Calculated properties

Nb_6 cluster on the clean m-HfO2(-111) surface, most favorable adsorption geometry found, cluster unreacted with the surface / r2SCAN+rVV10 (remark: this method missed its lab check) / energy per atom relative to the bulk metal: 1.84 eV / binding energy per atom against free atoms (positive if bound): 4.92 eV / energy to split into adsorbed clusters of 4 and 2 atoms: 2.64 eV / energy to split into adsorbed clusters of 3 and 3 atoms: 2.42 eV
alpha-alumina, point defect Ta_Al, charge +1, spin 1/2, about C1 symmetry, nucleus: Al with 6 O at 1.85 to 1.98 Å, 3.59 Å from the atom with the most spin / hybrid DFT (HSE06) / quadrupole coupling eQVzz/h of ²⁷Al: 1.76 MHz / field-gradient asymmetry η: 0.36 / net spin on the atom (in its Voronoi cell): 0.004 electrons / net s spin on the atom (in its PAW sphere): 0.002 electrons / net p spin on the atom (in its PAW sphere): 0.002 electrons / net d spin on the atom (in its PAW sphere): 0.001 electrons